{"formula": "Au₂CuZn₄", "sg": "R3̄m", "case": "point defect Cu_Zn× (13-fold site), 28-atom cell", "xc": "HISS", "remark": "doubtful", "mean density of states in a window of roughly ±0.4 eV centred on E_F [states/eV per atom]": 0.192}
{"formula": "Zr₃SSe₄Te", "sg": "P3m1", "case": "point defect I_S, 1 in 4", "xc": "LDA", "mean density of states in a window of roughly ±0.4 eV centred on E_F [states/eV per atom]": 0.259}
{"formula": "FeAgCuO₄", "sg": "C2/c", "case": "point defect Na_Ag, 1 in 4", "xc": "v2-sregTM", "mean density of states in a window of roughly ±0.4 eV centred on E_F [states/eV per atom]": 0.379, "spin polarisation near the Fermi level [%]": -66.59, "net spin magnetisation per cell [Bohr magnetons]": 7.983, "maximum local spin moment [Bohr magnetons]": 1.937}
{"formula": "Ir₂Si", "sg": "Pnma", "case": "point defect Sb_Si, 1 in 8", "xc": "r²SCAN", "mean density of states in a window of roughly ±0.4 eV centred on E_F [states/eV per atom]": 0.483}
{"formula": "La4SbP2Se", "sg": "P2/m", "xc": "vdW-DF2", "mean density of states in a window of roughly ±0.4 eV centred on E_F [states/eV per atom]": 0.341}
{"formula": "CaSc₂Pd₂", "sg": "P4/mbm", "case": "point defect Hᵢ×, 30-atom cell", "xc": "r²SCAN", "mean density of states in a window of roughly ±0.4 eV centred on E_F [states/eV per atom]": 0.748}
{"formula": "Ni₉Ge₂As", "sg": "P4/mmm", "xc": "r²SCAN", "remark": "doubtful: the average over energy may be far from the value at the Fermi level itself, and can even change the other way", "mean density of states in a window of roughly ±0.4 eV centred on E_F [states/eV per atom]": 0.643}
{"formula": "Hf₂ScRu₄In", "sg": "P2/m", "xc": "HSE06", "mean density of states in a window of roughly ±0.4 eV centred on E_F [states/eV per atom]": 0.418, "mixing energy relative to Hf₃Ru₄In and Sc₃Ru₄In in the R3̄m structure [meV/atom]": -15.60}
{"formula": "Ta₂RuSi₂", "sg": "C2/m", "case": "point defect Nb_Ta (10-fold site), 1 in 12", "xc": "r2SCAN+rVV10", "mean density of states in a window of roughly ±0.4 eV centred on E_F [states/eV per atom]": 0.434}
{"formula": "Cu4ZnAl3", "sg": "Pmma", "case": "neutral Cu vacancy (site 1 of 2), 32-atom cell", "xc": "r²SCAN", "mean density of states in a window of roughly ±0.4 eV centred on E_F [states/eV per atom]": 0.200}
{"formula": "Ti4C3N", "sg": "Pm-3m", "xc": "LDA", "mean density of states in a window of roughly ±0.4 eV centred on E_F [states/eV per atom]": 0.256}
{"formula": "La3Rh2C2N3", "sg": "I4/mmm", "case": "neutral La vacancy (13-fold site), 50-atom cell", "xc": "r²SCAN", "mean density of states in a window of roughly ±0.4 eV centred on E_F [states/eV per atom]": 0.253}
{"formula": "WReS₄", "case": "sheet", "xc": "TASK", "mean density of states in a window of roughly ±0.4 eV centred on E_F [states/eV per atom]": 0.397}
{"formula": "PdAuO₂", "sg": "P6₃/mmc", "case": "point defect Pd_Au×, 32-atom cell", "xc": "v2-sregTM", "mean density of states in a window of roughly ±0.4 eV centred on E_F [states/eV per atom]": 0.567}
{"formula": "La₃Pd₄", "sg": "P2₁/m", "case": "point defect v_La× (7-fold site), 28-atom cell", "xc": "r2SCAN+rVV10", "mean density of states in a window of roughly ±0.4 eV centred on E_F [states/eV per atom]": 0.566}
{"formula": "CoAg₄Cu₃", "sg": "P3m1", "xc": "r²SCAN", "mean density of states in a window of roughly ±0.4 eV centred on E_F [states/eV per atom]": 0.377, "spin polarisation near the Fermi level [%]": -28.79, "maximum local spin moment [Bohr magnetons]": 2.023}